First-principles data

With MACE-MPA-0 (machine-learned potential), we obtain for Sr2ZrRuO6 (space group P4/mbm) (+2% uniaxial strain along [110], other dimensions held) a strain energy per atom of 3.739 meV/atom and a uniaxial stress σ (positive in tension) of 4.358 GPa.
With PBEsol, we obtain for InGa2N3 (space group P6_3mc, No. 186) (+1% uniaxial strain along [11-20]) a strain energy per atom of 0.724 meV/atom and a uniaxial stress σ (positive in tension) of 2.188 GPa.
Calculations on HfNbO4 (space group P-4m2, No. 115) (+1.5% uniaxial strain along [100]) with PET-OMat-S (machine-learned potential) yield a strain energy per atom of 1.901 meV/atom and a uniaxial stress σ (positive in tension) of 3.507 GPa.
Calculations on Fe (space group I4/mmm, No. 139) (+1.12% shear strain between [110] and [001]) with MEAM (force field) yield a strain energy per atom of 0.344 meV/atom and a shear stress of 0.841 GPa.